Simulation summary

1. hydroxylated monoclinic HfO2(-111), with 2.3 terminal OH and 2.3 bridging OH per nm², band of the symmetric Ru-C stretch of CH bonded to two C and Ru (one mode per cell) at the reacting site after the step O-H* + RuCp2 → O-Ru(C5H5)* + CpH, 1.3 nm² cell: rev-vdW-DF2 (remark: such values missed their lab check in r2SCAN+rVV10; the product may have lower forms) harmonic wavenumber 394 cm-1
2. α-cristobalite SiO2(101) slab bearing 4.9 single silanols (≡Si-OH) per square nanometer of surface, band of the antisymmetric C-H stretch of CH3 bonded to Si (6 modes per cell) at the reacting site before the step O-SiMe3* + WF6 → O-WF5* + SiMe3F (earlier: SiMe3(NMe2) binds at O-H and loses NMe2 as HNMe2), cell area 1.6 nm²: DFT-PBEsol (remark: not checked against measurements; rough, from few k-points) infrared intensity (per cell, summed over both in-plane directions) 15 km/mol
3. the aqueous equilibrium [ScF3(H2O)3] ⇌ [ScF3(OH)(H2O)2]⁻ + H⁺: DLPNO-CCSD(T)/CBS//B3LYP-D4 plus ωB97M-V/SMD solvation with no outer waters and a literature proton hydration energy (remark: the same calculation in ωB97M-V/SMD missed its lab check; the method's mean absolute error on like measurements is 4.4 log units) pKa at 25 °C 10.9
4. alpha-Al2O3 in R-3c, No. 167, Ca-Cu pair (Ca(Al)–Cu(i)), charge -1, spin 1/2, about C3 symmetry, nucleus: Al with 3 O at 1.78 Å and 1 Cu at 2.14 Å, with the most spin: DD-PBE0 on HSE06 geometries (remark: this charge is never the stable one) quadrupole coupling eQVzz/h of ²⁷Al -14.6 MHz, net spin on the atom (in its Voronoi cell) 0.314 electrons
5. ZnTe, Sb substitutional on Zn (SbZn), q = +1, without phonon-carrier scattering: HSE06 (partly with r2SCAN force constants) + T-matrix and Boltzmann transport (remark: the same calculation in r2SCAN missed its lab check on dopants that give free carriers; the defect's scattering is probably a little low; from a small supercell, whose images affect the defect strongly) threshold defect concentration (lowering the lattice thermal conductivity at 300 K by 10%) 9.3e+17 cm⁻³, threshold defect concentration (lowering the lattice thermal conductivity at 300 K by 50%) 4.1e+19 cm⁻³
6. *CH3CHCHC → *CH2CHCHC + *H over Ir(100): harmonic transition-state theory on r2SCAN+rVV10//rev-vdW-DF2 (remark: the same calculation in rev-vdW-DF2 missed its lab check on barriers) log10 of the forward rate constant in s⁻¹ (200 °C) 8.2, log10 of the forward rate constant in s⁻¹ (300 °C) 9.0, log10 of the forward rate constant in s⁻¹ (400 °C) 9.5, log10 of the backward rate constant in s⁻¹ (300 °C, per site at unit coverages) 5.3
7. amorphous In-Ga-Zn-O (In:Ga:Zn = 1:4:1), O atom (neighbours Ga at 1.82 Å (which has 5 O), Zn at 1.90 Å (4 O), In at 2.12 Å (6 O); 4.23 Å from the defect) at an O vacancy holding one H (charge 0; as H on metal; the missing O was bonded to 3 Ga and 1 Zn; nearest metals Ga at 1.7 Å, Ga at 1.9 Å, Ga at 2.5 Å, Zn at 2.7 Å and Ga at 3.6 Å): HSE06 on r2SCAN geometries (remark: not checked against measurements; a learned potential made the glass; it may ionize in a larger cell; this form is never the stable one in HSE06) isotropic ¹⁷O hyperfine coupling -84.0 MHz, principal ¹⁷O hyperfine value (smallest in size) -74.0 MHz, principal ¹⁷O hyperfine value (middle in size) -74.0 MHz, principal ¹⁷O hyperfine value (largest in size) -104 MHz
8. second intermediate in the aqueous cleavage of the Si-Si bond of Si(OH)F-Si on an edge of a ten-atom cage cut from silicon and capped with H, as on a (100) face (a cluster model of silicon) by acid hydrolysis with H3O⁺, 3 further explicit waters, etchant at 1 mol/L, associative path; at this point: adduct: B3LYP-D4/C-PCM Si-Si distance (bond to the leaving group) 2.459 Å
9. adsorbed Co monomer on Rh(111) stretched biaxially by 1.5%: RPBE (remark: the same calculation in r2SCAN+rVV10 missed its lab check on metal adatoms) adsorption energy from the free atom (negative if bound) -3.259 eV
10. Nb5/Pt(111), lowest-energy structure found, unreacted with the surface: DFT-PBEsol (remark: the same calculation in r2SCAN+rVV10 missed its lab check; the program warned about an electronic state) binding energy per atom against free atoms (positive if bound) 7.33 eV
11. IM2 (aqueous Ta–O cleavage by HF2⁻, TaO(OH)2-OTaO(OH)2 cluster model of Ta2O5), 4 further explicit waters, etchant at 1 mol/L, a path on which the metal first binds the new group; at this point: with the bond whole and a new group other than water on the metal: B3LYP-D4/C-PCM Ta-O distance (bond to the leaving group) 1.884 Å
12. amorphous ternary oxide containing indium and gallium in a mole ratio of 1 to 2, metal with a share of the trapped electrons at interstitial H (charge -1; with two electrons trapped on metals): LAK on r2SCAN geometries (remark: such values missed their lab check; a learned potential made the glass; some sites aren't minima in HSE06; most sites include a lasting rearrangement of the glass; most sites are probably less stable than at charge +1) size of the quadrupole coupling C_Q of ⁷¹Ga (mean over 19 sites where that is Ga) 23.9 MHz, size of the quadrupole coupling C_Q of ⁷¹Ga (lowest of 19 sites where that is Ga) 13.6 MHz, size of the quadrupole coupling C_Q of ⁷¹Ga (highest of 19 sites where that is Ga) 39.0 MHz, scatter (1σ) of the size of the quadrupole coupling C_Q of ⁷¹Ga (over 19 sites where that is Ga) 8.3 MHz
13. In3AlAs4 in P-43m, Ca on Al's site, an ordered alloy, with the pure elements as reservoirs: rev-vdW-DF2 with HSE06 band edges (remark: not converged with the cell's size; not checked against measurements) formation energy with Fermi level in mid gap 0.39 eV, most stable charge with Fermi level in mid gap -1 e
14. amorphous ternary oxide containing gallium and zinc in a mole ratio of 2 to 1, O atom (bonded to 3 Ga and 1 Zn; to 2 Ga and 1 Zn without the defect; 3.95 Å from the defect) at an O vacancy (charge +2; the missing O was bonded to 2 Ga and 1 Zn; nearest metals Ga at 2.0 Å, Ga at 2.3 Å, Zn at 2.5 Å, Ga at 3.1 Å and Ga at 3.4 Å): HSE06 on r2SCAN geometries (remark: such values missed their lab check; a learned potential made the glass; includes a lasting rearrangement of the glass; the sign means little, as η is near 1) quadrupole coupling C_Q of ¹⁷O 3.42 MHz
15. perovskite (CaTiO3)_8 cell with Zn occupying 1 and Ta occupying 2 of the Ti positions, lowest-energy configuration found, zero stress, space group P1, pseudocubic axes with a ≤ b ≤ c: DFT-PBEsol (remark: the same calculation in r2SCAN+rVV10 missed its lab check; the cell is polar, so this may be a frozen ferroelectric's response) soft-mode frequency along a 68 cm-1, soft-mode frequency along b 68 cm-1, soft-mode frequency along c 95 cm-1, soft-mode share of the ionic permittivity along a 0.28, soft-mode share of the ionic permittivity along b 0.43, soft-mode share of the ionic permittivity along c 0.11
16. C-type Y2O3, Zr-O pair (Zr(Y)–O(i)), global-minimum configuration found for each charge state: DFT (r2SCAN) (remark: not checked against measurements) relaxation volume (charge -2, Fermi level at the valence band top) 4.6 Å³, relaxation volume (charge -2, Fermi level at the conduction band bottom) -4.1 Å³
17. amorphous ternary oxide containing indium and zinc in a mole ratio of 1 to 2, O atom (bonded to 1 In and 3 Zn; 2.88 Å from the defect) at an O vacancy (charge +2; the missing O was bonded to 4 Zn; nearest metals Zn at 2.0 Å, Zn at 2.1 Å, Zn at 2.3 Å, Zn at 2.5 Å and Zn at 3.5 Å): HSE06 on r2SCAN geometries (remark: such values missed their lab check; a learned potential made the glass; includes a lasting rearrangement of the glass) quadrupole coupling C_Q of ¹⁷O 1.82 MHz
18. amorphous CaMgSi2O6, reaction Ca-O + H2 → Ca-H + H-O of one molecule with one Ca-O bond, at one 2.33 Å bond picked as typical, with the attacked Ca bonded to 8 O, and the leaving O to 1 Si, 1 Mg and 2 Ca at angles of 84°, 91° and 140° to the bond: PBE0-D3(BJ) on r2SCAN+rVV10 geometries (remark: the same calculation in r2SCAN+rVV10 missed its lab check on reaction energies; a learned potential made the glass; other bonds change too; the search is unsure in glasses with a metal) reaction energy (from the free gas and the empty glass, negative if favourable) 1.84 eV
19. amorphous ternary oxide containing indium and zinc in a mole ratio of 5 to 1, O atom (bonded to 4 In; 3.42 Å from the defect) at an O vacancy (charge +2; the missing O was bonded to 4 In; nearest metals In at 1.8 Å, In at 2.4 Å, In at 2.9 Å, In at 3.0 Å and Zn at 3.2 Å): DFT (r2SCAN) (remark: such values missed their lab check; a learned potential made the glass) quadrupole coupling C_Q of ¹⁷O 3.14 MHz, field-gradient asymmetry η 0.77
20. GaN, Mn-vacancy pair (MnGa–VN), charge +2, spin 3/2, about Cs symmetry, nucleus: Ga with 4 N at 1.93 to 1.98 Å, 3.08 Å from the atom with the most spin, mean of 2 alike: r2SCAN on HSE06 geometries (remark: may be spin-contaminated; the isotropic part lacks core polarization; in a test radical the isotropic part was over 25% off the all-electron value) isotropic ⁶⁹Ga hyperfine coupling a 17.1 MHz, axial ⁶⁹Ga hyperfine coupling b (A∥ = a + 2b) 1.43 MHz
21. MoSi2 in I4/mmm, free-standing 0.59 nm thick (101) film, 6 atomic layers, both faces Si-terminated and cut 0.99 Å above the next Mo layer, with 7.4 N atoms/nm² adsorbed in an ordered layer on the top face: PBEsol on rescaled r2SCAN geometries (remark: partly reconstructed from the ideal cut; functionals differ widely on its moments) largest atomic magnetic moment 0.00 μB
22. ZnO, C interstitial (C(i)), spin-1/2 defect with q = +1, phonon-electron scattering omitted, mean over crystal directions: r2SCAN + T-matrix and Boltzmann transport (remark: this method missed its lab check on dopants that give free carriers; the defect's scattering is probably a little low; leaves out scattering by the defect's spin or reorientation; rough, as an atom is too loosely held to be harmonic) lattice thermal conductivity at 300 K (1e17 defects/cm³) 48.0 W/(m K), lattice thermal conductivity at 300 K (1e18 defects/cm³) 47.7 W/(m K), lattice thermal conductivity at 300 K (1e19 defects/cm³) 44.4 W/(m K), lattice thermal conductivity at 300 K (1e20 defects/cm³) 30.8 W/(m K), lattice thermal conductivity at 300 K (1e21 defects/cm³) 13.2 W/(m K)
23. InN in P6_3mc, No. 186, B4 structure, fully relaxed (pure) shear in the (0001)[1-100] system: DFT (r2SCAN) strain normal to the plane (at 1.4% shear strain) 0.0 %, strain normal to the plane (at 3.5% shear strain) 0.0 %, strain normal to the plane (at 7% shear strain) 0.2 %, strain normal to the plane (at 10.5% shear strain) 0.3 %, strain normal to the plane (at 14% shear strain) 0.5 %, strain normal to the plane (at 17.5% shear strain) 0.7 %
24. O vacancy with added NH near the interface of HfO2/SiO2 on Si(001) (model 2), 0.0 Å beneath the top (001) surface of Si in contact with SiO2, interface 1: DFT (r2SCAN) (remark: one site in one model; not checked against measurements) passivation reaction energy (negative if exothermic) exchanging atoms with N2 molecules and H2 molecules (Fermi level at mid-gap of Si) -2.19 eV, passivation reaction energy (negative if exothermic) from NH3, releasing H2 (Fermi level at mid-gap of Si) -1.20 eV